When p-type carriers in calcium indium niobium oxide (Ca2InNbO6) in P21/c is calculated with HSE06 + SOC, the S at carrier concentration 1e+18 cm⁻³ and T = 900 K is 886 μV/K, the S at carrier concentration 1e+19 cm⁻³ and T = 900 K is 688 μV/K, the S at carrier concentration 1e+20 cm⁻³ and T = 900 K is 490 μV/K and the S at carrier concentration 1e+21 cm⁻³ and T = 900 K is 292 μV/K.

We ran HSE06 + SOC on holes in AgSb(SO4)2 in R-3 and found that its S at carrier concentration 1e+18 cm⁻³ and T = 900 K is 826 μV/K, its S at carrier concentration 1e+19 cm⁻³ and T = 900 K is 628 μV/K, its S at carrier concentration 1e+20 cm⁻³ and T = 900 K is 428 μV/K and its S at carrier concentration 1e+21 cm⁻³ and T = 900 K is 225 μV/K.

We ran HSE06 + SOC on p-type carriers in HO7P2Tl in P21/c (remark: The holes are so heavy that they may hop rather than move in bands, which the calculation assumes) and found that its S at carrier concentration 1e+18 cm⁻³ and T = 900 K is 807 μV/K, its S at carrier concentration 1e+19 cm⁻³ and T = 900 K is 609 μV/K, its S at carrier concentration 1e+20 cm⁻³ and T = 900 K is 410 μV/K and its S at carrier concentration 1e+21 cm⁻³ and T = 900 K is 209 μV/K.

When electrons in Cd2ZnS3 in Imm2 is calculated with HSE06 + SOC, the S at carrier concentration 1e+18 cm⁻³ and T = 900 K is -421 μV/K, the S at carrier concentration 1e+19 cm⁻³ and T = 900 K is -230 μV/K and the S at carrier concentration 1e+20 cm⁻³ and T = 900 K is -83 μV/K.

When p-type carriers in yttrium molybdenum oxide (Y2Mo4O15) in P21/c is calculated with r2SCAN + SOC (remark: The holes are so heavy that they may hop rather than move in bands, which the calculation assumes), the S at carrier concentration 1e+18 cm⁻³ and T = 900 K is 849 μV/K, the S at carrier concentration 1e+19 cm⁻³ and T = 900 K is 650 μV/K, the S at carrier concentration 1e+20 cm⁻³ and T = 900 K is 452 μV/K and the S at carrier concentration 1e+21 cm⁻³ and T = 900 K is 255 μV/K.

We ran r2SCAN + SOC on p-type carriers in samarium aluminum germanide (SmAlGe) in I41md (remark: The undoped crystal's own electrons and holes change the coefficient by 10 μV/K or more up to 10²⁰ per cm³ at 300 K, up to 10²⁰ at 600 K and up to 10²¹ at 900 K, and the second set's often at heavier doping and lower temperature too. Those values, of which some even have their sign reversed, hang on the overlap, and on giving electrons and holes the same relaxation time. r2SCAN can close a real gap. In the DFT code and without spin-orbit coupling, HSE06 gives these bands no gap) and found that its S at carrier concentration 1e+18 cm⁻³ and T = 900 K is 3 μV/K, its S at carrier concentration 1e+19 cm⁻³ and T = 900 K is 6 μV/K, its S at carrier concentration 1e+20 cm⁻³ and T = 900 K is 30 μV/K and its S at carrier concentration 1e+21 cm⁻³ and T = 900 K is 84 μV/K.

We ran r2SCAN + SOC on p-type carriers in C2LiN4Y in Pbcn and found that its S at carrier concentration 1e+18 cm⁻³ and T = 900 K is 797 μV/K, its S at carrier concentration 1e+19 cm⁻³ and T = 900 K is 599 μV/K, its S at carrier concentration 1e+20 cm⁻³ and T = 900 K is 401 μV/K and its S at carrier concentration 1e+21 cm⁻³ and T = 900 K is 212 μV/K.

We ran r2SCAN + SOC on electrons in Ba2SmSbO6 in Fm-3m and found that its S at carrier concentration 1e+18 cm⁻³ and T = 900 K is -618 μV/K, its S at carrier concentration 1e+19 cm⁻³ and T = 900 K is -423 μV/K, its S at carrier concentration 1e+20 cm⁻³ and T = 900 K is -248 μV/K and its S at carrier concentration 1e+21 cm⁻³ and T = 900 K is -116 μV/K.

When p-type carriers in In2S2Te2Zn in P1 is calculated with r2SCAN + SOC, the S at carrier concentration 1e+18 cm⁻³ and T = 900 K is 639 μV/K, the S at carrier concentration 1e+19 cm⁻³ and T = 900 K is 442 μV/K, the S at carrier concentration 1e+20 cm⁻³ and T = 900 K is 253 μV/K and the S at carrier concentration 1e+21 cm⁻³ and T = 900 K is 107 μV/K.

We ran HSE06 + SOC on p-type carriers in F2O2W in Cmcm and found that its S at carrier concentration 1e+18 cm⁻³ and T = 900 K is 751 μV/K, its S at carrier concentration 1e+19 cm⁻³ and T = 900 K is 552 μV/K, its S at carrier concentration 1e+20 cm⁻³ and T = 900 K is 354 μV/K and its S at carrier concentration 1e+21 cm⁻³ and T = 900 K is 158 μV/K.

We ran HSE06 on n-type carriers in ErO8P2Rb3 in P-3m1 and found that its S at carrier concentration 1e+18 cm⁻³ and T = 900 K is -535 μV/K, its S at carrier concentration 1e+19 cm⁻³ and T = 900 K is -339 μV/K and its S at carrier concentration 1e+20 cm⁻³ and T = 900 K is -157 μV/K.

We ran r2SCAN + SOC on p-type carriers in As2STe2 in R-3m (remark: The undoped crystal's own electrons and holes change the coefficient by 10 μV/K or more up to 10¹⁸ per cm³ at 600 K and up to 10¹⁹ at 900 K, and the second set's often at heavier doping and lower temperature too. Those values hang on the gap, and on giving electrons and holes the same relaxation time. r2SCAN usually makes a gap too narrow. HSE06 gives these bands a gap of 0.81 eV) and found that its S at carrier concentration 1e+18 cm⁻³ and T = 900 K is 23 μV/K, its S at carrier concentration 1e+19 cm⁻³ and T = 900 K is 432 μV/K, its S at carrier concentration 1e+20 cm⁻³ and T = 900 K is 336 μV/K and its S at carrier concentration 1e+21 cm⁻³ and T = 900 K is 156 μV/K.

We ran HSE06 + SOC on n-type carriers in rubidium tin chloride (RbSn2Cl5) in I4/mcm and found that its S at carrier concentration 1e+18 cm⁻³ and T = 900 K is -697 μV/K, its S at carrier concentration 1e+19 cm⁻³ and T = 900 K is -499 μV/K, its S at carrier concentration 1e+20 cm⁻³ and T = 900 K is -308 μV/K and its S at carrier concentration 1e+21 cm⁻³ and T = 900 K is -147 μV/K.

We ran r2SCAN + SOC on n-type carriers in rubidium cadmium chloride (Rb2CdCl4) in I4/mmm and found that its S at carrier concentration 1e+18 cm⁻³ and T = 900 K is -573 μV/K, its S at carrier concentration 1e+19 cm⁻³ and T = 900 K is -376 μV/K and its S at carrier concentration 1e+20 cm⁻³ and T = 900 K is -192 μV/K.

We ran r2SCAN + SOC on electrons in Si2ON2 in Cmc21 and found that its S at carrier concentration 1e+18 cm⁻³ and T = 900 K is -538 μV/K, its S at carrier concentration 1e+19 cm⁻³ and T = 900 K is -342 μV/K and its S at carrier concentration 1e+20 cm⁻³ and T = 900 K is -159 μV/K.

We ran r2SCAN + SOC on holes in YCuSnSe2S in Cmcm and found that its S at carrier concentration 1e+18 cm⁻³ and T = 900 K is 740 μV/K, its S at carrier concentration 1e+19 cm⁻³ and T = 900 K is 548 μV/K, its S at carrier concentration 1e+20 cm⁻³ and T = 900 K is 354 μV/K and its S at carrier concentration 1e+21 cm⁻³ and T = 900 K is 174 μV/K.